Compound	Symmetry	Case	experimental value	Functional	Remark	Electron affinity χ [eV]
Pb$_4$S$_5$Sn (100) surface	I4/mmm	8.5 Å thick film	-	DFT (LDA)	-	3.7
AlO$_4$Ta (110) surface	C2/m	10.9 Å thick film	-	DFT (LDA)	-	3.7
Al$_2$InP$_3$	-	slab model of the (010) surface, ≈12-Å-thick layer, film plane {110} in the underlying cubic frame	-	DFT (PBE)	-	4.4
CdO$_3$Sn (001) surface	C2/m	21.1 Å thick film	-	DFT (PBE)	-	6.0
h-MgO (0001) surface	P6$_3$/mmc	6.3 Å thick film	MgO (Fm-3m): electron affinity 0.85 eV	hybrid DFT (HSE06)	-	1.9
InGa2Al2P5	Imm2	(100) surface, 7.8 Å film	-	DFT (LDA)	-	4.5
Sb$_2$Te$_3$	R$\bar{3}$m	freestanding sheet, layer count 3	-	DFT (LDA)	-	4.6
ordered GaSe$_{0.5}$S$_{0.5}$	R3m	freestanding sheet, layer count 3	-	revPBE+D3(BJ)+SOC	doubtful	3.6
PtS2	P-3m1	sheet, 3 layers	-	DFT (r2SCAN)	-	4.9
LaO$_3$Y (010) surface	P2$_1$/m	7.6 Å thick film	-	DFT (PBE)	-	1.4
Te$_2$W	-	freestanding sheet	-	DFT (PBEsol)	-	3.8
ordered PbS$_{0.5}$Se$_{0.5}$ (110) surface	P4/mmm	12.0 Å thick film	-	optB88-vdW	-	3.6
Cu2GaAlO4	Pnnm	(001) surface, 5.8 Å film	-	DFT (PBEsol)	-	3.7
ClFHNa (11$\bar{2}$0) surface	R3m	6.1 Å thick film	-	DFT (r2SCAN)	-	1.4
SnBeS2	Cm	sheet, 4 layers	-	r²SCAN+D3(BJ)	doubtful	4.7
anatase-type O$_2$Sn (110) surface	-	7.1 Å thick film	O2Sn (P42/mnm): electron affinity 4.8 eV	DFT (PBE)	-	4.9
ordered AlTe$_{0.5}$Se$_{0.25}$S$_{0.25}$	-	freestanding sheet	-	DFT (r2SCAN)	doubtful	3.7
SiGe	C2/c	(001) surface, 11.1 Å film, hydrogen-capped	-	DFT (LDA)	-	3.8
ordered Zr$_{0.5}$Ti$_{0.5}$O$_2$ (010) surface	P2/c	11.0 Å thick film	-	DFT (PBEsol)	-	3.0
MnBiSbTe4	R3m	sheet, 2 layers	-	SCAN	-	4.1
corundum-type Lu$_2$S$_3$ (0001) surface	-	12.0 Å thick film	-	DFT (LDA)	-	5.1
TlF	-	sheet	-	MS2	-	2.3
TlInSe2	I4/mcm	(101) surface, 7.6 Å film	-	DFT (PBEsol)	-	3.7
CdS (10$\bar{1}$0) surface	P6$_3$mc	3.6 Å thick film	CdS (wurtzite, P63mc): electron affinity 4.73 eV	WC	-	3.7